DFT results

compound & symmetry & theory & result \\
\hline
AgNi3Cu2 & P-3m1 & PET-OMat-S (machine-learned potential) & lowest ω_opt(Γ) (< 0 if imaginary) 86.77 cm⁻¹ \\
InGaSeTe & P-6m2 & r2SCAN+D3(BJ) & mean atomic volume 29.8 Å^3/atom \\